First-principles data

Calculations on diffusion of the Mo vacancy along the (211) twin boundary in C11b MoSi2 with r2SCAN (remark: not checked against measurements) yield a migration activation energy Ea,m parallel to [1-20] of 3.33 eV, a migration activation energy Ea,m parallel to [21-5] of 3.33 eV, a minimum migration barrier over directions, relative to the bulk value of -2.57 eV and a migration barrier in the easiest direction minus the bulk's, plus the segregation energy of -3.27 eV.

With HISS, we obtain for N on O's site in amorphous InGaZnO4 (cooled at 270 K/ps) (at an O site originally bonded to Ga at 1.84 Å, Zn at 2.05 Å, In at 2.14 Å, Zn at 2.18 Å, Fermi level at the conduction band minimum, against ½N2 and ½O2) (remark: a learned potential made the glass; not checked against measurements, and a related check on crystals missed; a single hole may be bound too weakly; one site in one model) a formation energy in charge state 0 of 5.08 eV.

Calculations on the gas-phase reaction Al(dmap)I2 → Al(CH3N(CH2)CH3)I2 + CH3CHO (dmap: 1-dimethylamino-2-propoxide) with transition-state theory on ωB97M(2)//PBE0-D3(BJ) with Lindemann falloff (remark: the same calculation in ωB97M-V missed its lab check on main-group rates; the saddle lies below the separated products) yield a log10 of the pressure-dependent rate constant in s⁻¹ at 300 °C and 100 Pa of N2 of -10.2.

With rev-vdW-DF2, we obtain for NO-covered Al/Rh-terminated RhAl(110) (simulation cell of 1.01 nm² in the surface plane) (remark: not checked against measurements; at best metastable in rev-vdW-DF2) an integral adsorption energy per adsorbate at 15.8 nm⁻² (negative if bound) of -1.10 eV.